First-principles data

| formula | system | method | remark | result |
|---|---|---|---|---|
| gaseous GeCl2(OEt)⁺ | singlet, cation of: dichloro(ethoxo)germanium | ωB97X-D3(BJ) | - | energy of zero-point vibrations 2.024 eV |
| gallium nitride | nitrogen–gallium divacancy (V(N)–V(Ga)), charge +1, spin 1/2, about C1 symmetry, nucleus: Ga with 4 N at 1.94 to 1.95 Å, 3.5 Å from the atom with the most spin | r²SCAN on HSE06 geometries | the isotropic part lacks core polarization; in a test radical the isotropic part was over 25% off the all-electron value | isotropic hyperfine parameter a(⁶⁹Ga) -8.78 MHz; axial hyperfine coupling constant b of ⁶⁹Ga (with A∥ = a + 2b) 0.47 MHz |
| Ge–Si bond cleavage in Ge(SiH3)(OH)2-SiH3 (a cluster model of SiGe) by HF2⁻ in aqueous solution | 2 added explicit waters, c(etchant) = 1 mol/L, along the associative path | ωB97M-V/C-PCM//B3LYP-D4 | this method missed its lab check | ΔGRC relative to isolated reactants (T = 25 °C) 13.1 kJ/mol; G_rel of the 1st TS (Ge–F formation with 3-fold H transfer, 25 °C, separated reactants as reference) 59.7 kJ/mol; free energy of the adduct intermediate relative to the isolated reactants at 25 °C 32.1 kJ/mol; ΔG_TS2 (Ge-Si breaking + 2 H transfers, T = 25 °C, relative to the free reactants) 129.2 kJ/mol; Gibbs free energy change from the separated reactants to the product complex at 25 °C -34.6 kJ/mol |
| Zn/Sb co-substituted anatase TiO2 with 1 Zn and 2 Sb on the Ti sublattice per 8 f.u. | lowest-energy config. found, stress σ = 0, s.g. P2, ideal anatase axes a ≤ b | DFT (PBEsol) | not checked against measurements; includes local shifts around the defects | mean polar displacement Δ_Ti along a 0.012 angstrom; site-averaged Ti polar displacement δb 0.012 angstrom; c component of the average Ti polar displacement 0.000 angstrom; ionic contribution to the polarization based on formal charges 1.8 μC cm⁻² |
| In-Zn-O in the amorphous phase (In:Zn at. ratio 1:5) | O atom (bonded to 2 In and 2 Zn; 3.16 Å from the defect) at an O vacancy (charge 0; the missing O was bonded to 3 In; nearest metals In at 1.8 Å, In at 1.9 Å, In at 2.3 Å, Zn at 3.1 Å and Zn at 3.2 Å) | LAK on r²SCAN geometries | such values missed their lab check; a learned potential made the glass | NQCC C_Q for ¹⁷O -2.44 MHz |
| a-In–Ga–Zn–O with cation ratio In:Ga:Zn = 2:1:2 | Zn atom (bonded to 4 O at 1.94 to 2.05 Å), quenched, defect-free, sample ID 4 | LAK on r²SCAN geometries | such values missed their lab check; a learned potential made the glass | ⁶⁷Zn NQCC (C_Q) 14.7 MHz |
| F on O's site in amorphous In-Ga-Zn oxide (In:Ga:Zn = 1:4:1) | mean over 3 sites with 1 In + 2 Ga around the replaced O | hybrid DFT (HSE06) | a learned potential made the glass; not checked against measurements | energy of the oxygen vacancy filling reaction with half a molecule of F2 (defect charge 0 unfilled and +1 filled, Fermi level at the conduction band minimum, negative if favoured) -4.70 eV; energy of the oxygen vacancy filling reaction with half a molecule of F2 (defect charge +2 unfilled and +1 filled, Fermi level at the conduction band minimum, negative if favoured) -4.56 eV |
| a-InGaZnO (In:Ga:Zn = 3:2:1) with one O atom replaced by F | at the oxygen site bound to gallium at 1.86 and 1.95 Å and to indium at 2.15 Å before defect formation | hybrid DFT (HSE06) | a learned potential made the glass; not checked against measurements; one site in one model; includes a lasting rearrangement of the glass | (+/-) charge transition level below the CBM -0.94 eV |
| SiO2 (amorphous) | one H2 molecule, at the saddle point of the hop through one cell's limiting aperture, a ring window of 7 Si and 7 O atoms, centered 2.05 Å from the closest atom of the undeformed glass, nearest contact H–O 2.40 Å | r²SCAN+rVV10 | a learned potential made the glass | net Bader charge on the molecule 0.00 e; intramolecular bond distance 0.741 angstrom; maximum atomic displacement of the glass 0.47 angstrom; glass strain energy 0.16 eV |
| cluster of 2 Ru atoms on TiN(111) where the next N layer is replaced in full by NH | most stable 3D or vertical isomer | r²SCAN+rVV10 | an idealized termination | shortest Ru-Ru distance in the cluster 2.17 angstrom; shortest bond length to surface N 2.04 angstrom; Bader net charge on the supported cluster (positive = electron-deficient) 0.20 e; net spin magnetization of the cluster by Hirshfeld partitioning 1.6 μB; cluster/support interaction energy with the isolated cluster kept at its adsorbed geometry (positive for attraction) 2.79 eV |
| reaction of HF with Si(OSiH3)(OH)2–OSiH3 (model compound for SiO2) that cleaves the Si–O linkage in aqueous solution | 3 added explicit waters, c(etchant) = 1 mol/L, along the associative path | ωB97M-V/SMD//B3LYP-D4 | this method missed its lab check | electronic energy change on forming the reactant complex from the isolated reactants -38.4 kJ/mol; electronic energy ΔE of transition state 1 (2 hydrogen transfers and Si–F bond formation) referenced to the free reactants -10.6 kJ/mol; electronic energy of the first intermediate (adduct) relative to the separated reactants -35.3 kJ/mol; electronic energy of TS2 (H transfer) relative to the separated reactants -23.0 kJ/mol; electronic energy change on forming the second intermediate (an adduct) from the isolated reactants -29.4 kJ/mol; TS3 electronic energy (Si-O bond breaks, vs. free reactants) -26.8 kJ/mol |
| the reaction Ti(CH3)2Cp2(g) + 2/3 Si3H8(g) → TiSi2(s) + 12/5 CpH(g) + 52/15 H2(g) | - | ωB97M-V with measured sublimation enthalpies and rev-vdW-DF2's formation energy of the solid | this method missed its lab check | reaction enthalpy at 298 K 0.13 eV |